Computed values

RPBE on r2SCAN geometries predicts that rhodium impurity atoms dissolved in nickel silicide (NiSi₂) [Fm-3m] (element-rich limits at μ_i = μ_i(pure element) or where a vacancy formation energy reaches zero, other compounds neglected) (remark: the same calculation in r2SCAN missed its lab check; this route is in doubt) has an equilibrium activation energy for diffusion by the Ni vacancy mechanism, relative to its most stable site (Ni-rich limit) of 6.41 eV and an activation energy for Ni-vacancy-mediated diffusion at equilibrium under Si-rich conditions, referenced to the most stable site of 4.86 eV. DFT-r2SCAN gives rhodium impurity atoms dissolved in nickel silicide (Ni₂Si) [Pnma] (element-rich limits at μ_i = μ_i(pure element) or where a vacancy formation energy reaches zero, other compounds neglected) (remark: this method missed its lab check) an equilibrium activation energy for diffusion by the Ni vacancy mechanism, relative to its most stable site (Ni-rich limit) of 2.30 eV and an activation energy for Ni-vacancy-mediated diffusion at equilibrium under Si-rich conditions, referenced to the most stable site of 1.51 eV. DFT-r2SCAN predicts that rhodium impurity atoms dissolved in Ni₂Al₃ intermetallic [P-3m1] (element-rich limits at μ_i = μ_i(pure element) or where a vacancy formation energy reaches zero, other compounds neglected) (remark: this method missed its lab check) has an equilibrium activation energy for diffusion by the Ni vacancy mechanism, relative to its most stable site (Ni-rich limit) of 4.79 eV and an activation energy for Ni-vacancy-mediated diffusion at equilibrium under Al-rich conditions, referenced to the most stable site of 3.19 eV. RPBE on r2SCAN geometries gives dissolved Cu in Ni3Si [Pm-3m] (rich limits set by the pure elements or spontaneous vacancies, ignoring other compounds) (remark: the same calculation in r2SCAN missed its lab check; this route is in doubt) an equilibrium activation energy for diffusion by the Ni vacancy mechanism, relative to its most stable site (Ni-rich limit) of 2.29 eV and an activation energy for Ni-vacancy-mediated diffusion at equilibrium under Si-rich conditions, referenced to the most stable site of 1.71 eV.